Calculated properties

| Compound | Symmetry | System | Functional | Remark | Result |
|---|---|---|---|---|---|
| amorphous indium zinc oxide with an atomic In:Zn ratio of 1:1 | - | O atom (bonded to 2 In and 2 Zn at 1.97 to 2.09 Å), undefected host, quenched structure no. 2 | DFT (r2SCAN) | such values missed their lab check; a learned potential made the glass | NQCC C_Q for ¹⁷O -1.23 MHz; electric field gradient asymmetry parameter 0.45 |
| AlCl3 on an otherwise clean Ti(0001) surface | - | coverage 0.84 × 10¹⁴ cm⁻², molecular state | r2SCAN+rVV10 | may include a change of the slab's magnetic state; the slab's magnetism is unchecked; the slab's magnetism is probably much exaggerated; at best metastable, as a reacted form is lower in r2SCAN+rVV10 | surface preparation energy (distortion to the adsorption geometry) 1.59 eV; adsorbate deformation energy 2.35 eV; interaction energy (E_int) of the distorted fragments, adsorbate and surface -7.11 eV; adsorption energy contribution from nonlocal vdW correlation -0.40 eV; change in zero-point energy upon adsorption 0.00 eV; top harmonic vibrational wavenumber of the adsorbate 408 cm⁻¹ |
| 4H-SiC | - | lead-on-carbon substitution, site 2b, first coordination shell 4 × Si, average site–Si distance 1.88 Å | hybrid DFT (HSE06) | - | luminescence band width at 300 K for capture of an electron by the defect with charge +1 0.45 eV |
| layer of carbon (7.1 atoms/nm²) sandwiched between two (110) surfaces of C11b-type WSi2 | - | listed in order from bottom to top, close-packed rows aligned in plane | DFT (r2SCAN) | this method missed its lab check; an idealized interface; the parted faces rebuild; a lower structure may exist | work of separation along the weakest cleavage plane 3.38 J m-2 |
| Si2N2O | Cmc21 | C on N's site next to C on N's site, charge +1, spin 1/2, about C1 symmetry, nucleus: N with 3 Si at 1.70 to 1.73 Å, 2.91 Å from the atom with the most spin | r2SCAN on HSE06 geometries | this charge is never the stable one | ¹⁴N quadrupole coupling constant e²qQ/h -1.85 MHz; spin-up minus spin-down electron count in the atom's Voronoi cell 0.026 electrons |
| amorphous Al2O3 with 7.2 OH per 100 Å² of surface | - | reaction W(CO)6 → W(CO)5* + CO, surface cell area 1.11 nm² | optB88-vdW//r2SCAN+rVV10 | not checked against measurements; one patch of a glass that a learned potential made; other bonds change too; the slab has a lower form | E(adsorbed products) − E(separated reactants) -0.21 eV; E(separated products) − E(separated reactants) 0.06 eV; desorption energy of the gaseous by-product 0.27 eV |
| P21/c HfO2 with 3.12% of the cations replaced by Ba, charge-balanced by O vacancies at 1.56% site concentration | - | polar-phase (001) in-plane lattice, ε∥ = +2%, this phase in its lowest-energy epitaxial orientation, single quasirandom Hf31BaO63 supercell | r2SCAN+rVV10 | - | Born effective charge Z* of Ba (average) 2.90 e; Born effective charge Z* of Hf (average) 5.12 e; Born effective charge Z* of O (average) -2.57 e |
| Co(CO)4 adsorbed on Co/Si-terminated CoSi2(110) | - | - | optB88-vdW//rev-vdW-DF2 | the same calculation in rev-vdW-DF2 missed its lab check on binding energies; a pose with a barely broken bond is lower; some starts fell apart, so it may be short-lived | harmonic Gibbs free energy of adsorption at 10 Pa and 200 °C -0.28 eV; harmonic Gibbs free energy of adsorption at 10 Pa and 300 °C 0.03 eV; harmonic Gibbs free energy of adsorption at 10 Pa and 400 °C 0.33 eV |